DFT results

Compound & Case & Theory & Remark & d_min(O-Al) at the O solute [Å] & d_min(O-Ru) at the O solute [Å] & Bader charge on the O solute atom [e] & Site volume of the O solute from Voronoi tessellation [Å³] \\
\hline
interstitial O at the coincidence interface of RuAl(110) with O-terminated α-quartz SiO2(0001) & most stable site, one solute atom per 1.26 nm², matched at 10:6 surface cells, rotated by 0°, SiO2 strained by 1.1% and -1% & DFT-r2SCAN & an idealized interface, with no sites tried inside the SiO2; the partner has distorted; may not be fully relaxed; the host has moments that may be an artifact; the interface was relaxed in a higher electronic state & 1.80 & 2.12 & -1.56 & 12.9 \\